DFT results

| compound | space group | system | method | remark | result | lab value |
|---|---|---|---|---|---|---|
| IrCu5 | R32 | - | HSE12s+SOC | - | density of states within about 0.2 eV of the Fermi level 0.333 states/eV per atom | - |
| ZnMg₃S₂Se₂ | R3m, no. 160 | - | r2SCAN meta-GGA | - | lowest optical phonon at the zone centre (negative if imaginary) 43.17 cm⁻¹; mean electronic relative permittivity 4.422; long-wavelength refractive index (mean over directions) 2.103; birefringence (extraordinary less ordinary index) -0.025 | - |
| PNO₂H₆ | C2/m, no. 12 | - | optB88-vdW | - | formation energy 0.3 eV/atom | PNO2H6 (Cmme): formation enthalpy = -180 kcal/mol (298 K) |
| WAl₂Ba₃O₉ | P3̄m1, no. 164 | - | DFT (PBEsol) | doubtful | hole mass (harmonic mean over directions) 1.284 m_e | - |
| ordered Ta₀.₈Nb₀.₂W | P4/mmm, no. 123 | - | PET-OMAD-S (machine-learned potential) | - | formation energy -0.1 eV/atom | - |
| GaNaRb₂I₄ | P2/m, no. 10 | fixed K₂NaGaI₄ cell | HSE06 hybrid DFT | - | calculated band gap 3.7 eV | - |
| SnSrBaTe₃ | C2/m, no. 12 | - | r2SCAN meta-GGA | - | mean electron effective mass 0.30 m_e | - |
| BiCa₂K₂As | P4mm, no. 99 | - | DFT (PBEsol) | - | mean electron effective mass 0.19 m_e | - |
| Zr3N4 | Fd-3m | - | HSE06 hybrid DFT | - | formation energy -1.6 eV/atom | - |
| ScLaCa₂ | P4mm, no. 99 | - | HSE06 hybrid DFT | - | lowest optical phonon at the zone centre (negative if imaginary) 86.53 cm⁻¹ | - |
| B4AlSb3As2 | Imm2 | - | DFT (PBEsol) | - | bulk modulus 87 GPa | - |
| r-BS | - | - | HSE06+D3(BJ) | doubtful: it includes the strain energy of another functional's geometry | formation energy -0.6 eV/atom | - |
| SrNa₂SiO₄ | I4̄2m, no. 121 | - | SevenNet-l3i5 (machine-learned potential) | without LO-TO splitting | highest zone-center phonon frequency 831 cm-1 | - |
| Sb₃Al₂AsN₂P₂ | Cm, no. 8 | - | HISS+SOC | - | calculated band gap 0.0 eV | - |
| In2P3N5 | I-4m2 | at 2 GPa | r2SCAN meta-GGA | - | volume 12 Å³/atom | - |
| Y6WO12 | R-3 | +1.2% uniaxial strain along [0001] | DFT (PBEsol) | - | energy relative to the unstrained cell 1.246 meV/atom; uniaxial stress, positive in tension 2.482 GPa | - |
| AuRbCs₃Br₃ | Amm2, no. 38 | - | PET-OMat-S (machine-learned potential) | - | bulk modulus 10 GPa | - |
| SnSrSO₆ | P312, no. 149 | - | PET-OMat-S (machine-learned potential) | - | bulk modulus 103 GPa | - |
| HfTi2ZrN4 | P3m1 | on the lattice of HfTi2MoN4 | r2SCAN meta-GGA | - | phonon-limited resistivity at 300 K 23 μΩ cm | - |
| RuRh4Al5 | P4/mmm | - | optB88-vdW | - | density of states within about 0.2 eV of the Fermi level 0.230 states/eV per atom | - |
| FeSi-type CoGe | - | - | HISS | - | volume 12 Å³/atom | - |
| ZnHg₃CdS₅ | R3m, no. 160 | - | r2SCAN meta-GGA | - | lowest optical phonon at the zone centre (negative if imaginary) 18.31 cm⁻¹ | - |
| RuCrZrV | P4mm, no. 99 | fixed TaZrCrRu cell | WC | - | density of states within about 0.2 eV of the Fermi level 0.781 states/eV per atom; mean Fermi velocity 3.263 10⁵ m/s; spin polarisation near the Fermi level -39.95 %; largest spin moment on one atom 1.158 μB | - |
| Ag₂Pd₅Ni | P2/m, no. 10 | - | HSE06 hybrid DFT | without LO-TO splitting | highest zone-center phonon frequency 222 cm-1 | - |